Q: What does r2SCAN+rVV10 give for F<sub>2</sub> adsorbate on a clean InP(110) substrate (coverage 0.68 per nm², reacted: split into F (on P) and F (on In), 1 F-F bond opened)?
A: The net Bader charge on the adsorbate's original atoms is -1.57 e and the vacuum level shift on adsorption is 0.39 eV.

Q: What does transition-state theory on rev-vdW-DF2//r2SCAN+rVV10 (no better than guessing on published processes) give for the initial uptake of bis(ethylcyclopentadienyl)ruthenium after the inhibitor methanesulfonic acid (100 Pa; a layer with a one-molecule gap in each cell wherever it stays, which leaves SiOCH with none) on clean Cu(111) vs. methylated amorphous SiO<sub>2</sub> as a proxy for SiOCH, with Si-CH<sub>3</sub> and OH densities of 2.8 and 1.4 nm⁻² (precursor pressure at the surface 10 Pa) (remark: this method missed its lab check on sticking probabilities; first steps on ideal surfaces, not a film's selectivity; one patch of a glass that a learned potential made; the slab may have a lower form; this approach missed its lab check on selectivity; uptake on Cu(111) is rough; uptake on SiOCH may be too high)?
A: The log10 of the uptake rate on Cu(111) over that on SiOCH (250 °C) is 3.0.

Task: estimate the collision-limit rate theory on PBE0-D3(BJ)//ωB97X-D3(BJ) result for the gas-phase protolysis AlCl3 + N2H4 → Al(NH2NH)Cl2 + HCl (remark: the same calculation in ωB97M-V missed its lab check on rates; no saddle was found, and the real rate may be far lower; the pair may be trapped as a complex; a second search found a slower path, over a saddle).
Answer: log10 of an upper bound on the rate constant in cm³ molecule⁻¹ s⁻¹ (100 °C, high-pressure limit) -15.7, log10 of an upper bound on the rate constant in cm³ molecule⁻¹ s⁻¹ (200 °C, high-pressure limit) -14.4, log10 of an upper bound on the rate constant in cm³ molecule⁻¹ s⁻¹ (300 °C, high-pressure limit) -13.5 and log10 of an upper bound on the rate constant in cm³ molecule⁻¹ s⁻¹ (400 °C, high-pressure limit) -12.8

Task: estimate the PBEsol on rescaled r2SCAN geometries result for a free-standing 0.7 nm thick (10-10) film of Ru in P63/mmc (6 atomic layers, both faces Ru-terminated and cut 0.78 Å above the next layer, with 8.7 N atoms/nm² adsorbed in an ordered layer on the top face) (remark: not checked against measurements).
Answer: adsorption energy per N atom (against ½ N2, negative if bound, without zero-point energy) -0.62 eV

Task: estimate the transition-state theory on HSE06-D3(BJ)//r2SCAN+rVV10 with a ωB97M-V cluster correction result for the etch step (*Si)Ge(OH)3 + HCl(g) → *SiH + GeCl(OH)3(g) (HCl breaking the last Ge-Si back bond) on H-Si(111) surface with each top Si atom singly terminated (A<sub>cell</sub> = 1.15 nm²) (remark: r2SCAN+rVV10 missed its lab check on barriers).
Answer: log10 of the rate of crossing the barrier in s⁻¹ (from the gas at 1 Torr, per free site, 25 °C) -24.3, log10 of the rate of crossing the barrier in s⁻¹ (from the gas at 1 Torr, per free site, 250 °C) -13.3, log10 of the rate of crossing the barrier in s⁻¹ (from the gas at 1 Torr, per free site, 600 °C) -7.3, log10 of the rate constant of crossing the barrier in s⁻¹ (from the adsorbed state, 25 °C) -19.7, log10 of the rate constant of crossing the barrier in s⁻¹ (from the adsorbed state, 250 °C) -6.2 and log10 of the rate constant of crossing the barrier in s⁻¹ (from the adsorbed state, 600 °C) 1.0

Task: estimate the PBEsol + Landauer transport result for the asymmetric 43.2° grain boundary (5 -8 4)/(-10 -2 1) (Σ35) in CsCl-type RuAl (remark: the same calculation in r2SCAN missed its lab check on pure metals' clean boundaries; a form of nearly equal energy has another resistance).
Answer: specific resistance 1.41 fΩ m², mean electron reflection probability (incident from the (5 -8 4) grain) 66.3 %, mean electron reflection probability (incident from the (-10 -2 1) grain) 64.2 % and Landauer conductance per area 0.4622 ×10¹⁵ S/m²

Task: estimate the PBEsol on r2SCAN geometries result for Nb solute atom at an Mo lattice site, coherent TB on (112), in Mo (molybdenum) in Im-3m (remark: not checked against measurements).
Answer: segregation energy (on the site nearest the fault plane, negative if bound) 0.045 eV

Q: What does HSE06 give for P<sub>Al</sub> in wurtzite aluminum nitride (charge -1, spin 1/2, about Cs symmetry, nucleus: N with 1 P at 1.77 Å and 3 Al at 1.88 to 1.95 Å, 1.77 Å from the atom with the most spin, mean of 2 alike) (remark: this charge is never the stable one)?
A: The principal ¹⁴N hyperfine value (smallest in size) is -0.35 MHz, the principal ¹⁴N hyperfine value (middle in size) is -1.20 MHz, the principal ¹⁴N hyperfine value (largest in size) is 6.69 MHz and the core-polarization part of the isotropic ¹⁴N hyperfine coupling is -2.04 MHz.